First-principles data

Within r2SCAN+rVV10, W3S2Se4 (P3m1) (+1.5% uniaxial strain along [11-20]) is found to have an E(ε) − E(0) of 2.742 meV per atom and a tension-positive uniaxial stress of 2.871 GPa. MgPd4O8 (R-3m) (+3.6% shear strain between [11-20] and [1-100]) was studied in PET-OMat-S (machine-learned potential), where its E(ε) − E(0) equals 5.222 meV per atom and its τ equals -1.476 GPa. Within PET-MAD-S 1.6 (machine-learned potential), H-type La2Si2O7 (+1.5% [010] uniaxial strain) is found to have an E(ε) − E(0) of 1.243 meV per atom and a tension-positive uniaxial stress of 1.980 GPa. Within r2SCAN meta-GGA, BaF2 (P4/nmm) (-1% uniaxial strain along [110]) is found to have an E(ε) − E(0) of 0.255 meV per atom and a tension-positive uniaxial stress of -0.457 GPa.